First-principles data

At the HSE06 on r²SCAN geometries level, O_N at a perfect a-type screw dislocation in the basal plane in GaN (P6₃mc, #186) (Burgers vector 1/3⟨11-20⟩, line along ⟨11-20⟩, core structure: shuffle set, in the middle of a six-membered ring, one defect per 12.7 Å of line) (remark: not checked against measurements) shows an equilibrium charge state q at the dislocation core for EF = E_VBM + Eg/2 of 1 e and a thermodynamically stable defect charge state in bulk, midgap Fermi level of 1 e.